First-principles data

hybrid organosilica glass (SiCOH) with CH2 substituted for one in four bridging oxygens (simulation cell Si32C16O48H32), one NO molecule, static structure, most stable location in one simulation box, center-to-nearest-atom distance in undisturbed glass: 3.08 Å, shortest contact: N···O 2.88 Å
functional: r2SCAN+rVV10
remark: the glass is a bond-switching model; the search can miss sites where the gas takes an electron or reacts
q_Bader(molecule): -0.01 e
ratio of the molecule's spin magnetic moment to its gas-phase value: 0.99
guest molecule bond length: 1.167 Å
maximum displacement d_max of any glass atom: 0.03 Å
glass strain energy: 0.00 eV

amorphous SiCN:H dielectric whose H atomic fraction is 39% (represented by Si36N22C28H54), one N2 molecule, static structure, most stable location in one simulation box, center-to-nearest-atom distance in undisturbed glass: 3 Å, shortest contact: N···H 2.77 Å
functional: r2SCAN+rVV10
remark: the glass is a bond-switching model
q_Bader(molecule): -0.02 e
guest molecule bond length: 1.112 Å
maximum displacement d_max of any glass atom: 0.11 Å
glass strain energy: 0.00 eV